r²SCAN-D4/SMD//B3LYP-D4 with 12 explicit outer waters predicts that the reaction of [Ti(OH)4(H2O)2] with NH3 in water to give [Ti(NH3)(OH)4] and 2 H2O (remark: not checked against measurements, and ωB97M-V/SMD's mean absolute error on binding constants is 1.8 log units) has a log Keq at 25 °C of 2.6.
ωB97M-V/SMD//B3LYP-D4 with 12 explicit outer waters plus a DLPNO-CCSD(T) correction found without them gives the reaction of [Hf(OH)4(H2O)2] with C3H7NO2 in water to give [Hf(C3H6NO2)(OH)3(H2O)] and 2 H2O (ligand, in any protonation state: β-alaninate) (remark: not checked against measurements, and ωB97M-V/SMD's mean absolute error on binding constants is 1.8 log units) a log Keq at 25 °C of 2.2.
r²SCAN-D4/SMD//B3LYP-D4 with no outer waters and a literature proton hydration energy gives the aqueous equilibrium [Zr(OH)2(H2O)6]²⁺ + Cl⁻ + H⁺ ⇌ [ZrCl(OH)(H2O)6]²⁺ + H2O (remark: not checked against measurements, and ωB97M-V/SMD's mean absolute error on binding constants is 8.1 log units) a log Keq at 25 °C of 6.2.
ωB97M-V/C-PCM//B3LYP-D4 with no outer waters and a literature proton hydration energy predicts that the formation of [Zr(H2PO2)(OH)3(H2O)2] from [Zr(OH)4(H2O)2], H2PO2⁻ and H⁺ in aqueous solution with release of H2O (ligand, in any protonation state: hypophosphite) (remark: not checked against measurements, and ωB97M-V/SMD's mean absolute error on binding constants is 8.1 log units) has a log Keq at 25 °C of 13.9.